First-principles data

Calculations on an In-on-Al substitution (In_{Al}) in hexagonal TiCu₃Al₂ (P6₃/mmc) (1 out of 12) with DFT (PBEsol) yield a density of states within about 0.4 eV of the Fermi level of 0.470 states/eV per atom. Calculations on orthorhombic ordered Mg₀.₅Cd₀.₅S(010) surface (Pmc2₁) (thickness t = 14.1 Å) with HSE06 hybrid DFT yield an ionization potential of 7.00 eV.